MgTiTeO₆ (P312) by r²SCAN+U → shear elastic modulus 68 GPa, Young's modulus of elasticity 173 GPa
MnFe4N5 (I-4m2) by r2SCAN → shear elastic modulus 57 GPa, Young's modulus of elasticity 152 GPa
Ti5VCrBi (R3m) by r2SCAN → shear elastic modulus 51 GPa, Young's modulus of elasticity 132 GPa
Ti₄MoC₃N₂ (P6₃/mmc) by r2SCAN → shear elastic modulus 206 GPa, Young's modulus of elasticity 501 GPa
KTlBiF₆ (P2₁/c) by r2SCAN → shear elastic modulus 17 GPa, Young's modulus of elasticity 45 GPa
Re₃IrN (P6̄m2) by r2SCAN → shear elastic modulus 198 GPa, Young's modulus of elasticity 511 GPa
Fe₃AlN₄ (P4̄3m) by r2SCAN → shear elastic modulus 76 GPa, Young's modulus of elasticity 199 GPa
CsZnSb (P6₃/mmc) by r²SCAN+rVV10 → shear elastic modulus 19 GPa, Young's modulus of elasticity 48 GPa
V₃CoNi₂Si₃ (P2₁/c) by r2SCAN → shear elastic modulus 100 GPa, Young's modulus of elasticity 252 GPa
Cs2MnF5 (P4/mmm) by r²SCAN+U → shear elastic modulus 13 GPa, Young's modulus of elasticity 33 GPa
Fe3Ni2Si3 (P63/mcm) by r2SCAN → shear elastic modulus 86 GPa, Young's modulus of elasticity 225 GPa
Cu₂BeO₄ (Fd3̄m) by r²SCAN+U → shear elastic modulus 112 GPa, Young's modulus of elasticity 284 GPa
Cs₄(CN)Cl₃ (Aem2) by r2SCAN → shear elastic modulus 9 GPa, Young's modulus of elasticity 22 GPa
Nb₆TcBi (Pm3̄) by r2SCAN → shear elastic modulus 72.3 GPa, Young's modulus of elasticity 192 GPa
BaMgTiTe₄ (I4̄) by r²SCAN+rVV10 → shear elastic modulus 10 GPa, Young's modulus of elasticity 27 GPa
Ca₂La₆YNi₃N₉ (C2/m) by r2SCAN → shear elastic modulus 57 GPa, Young's modulus of elasticity 148 GPa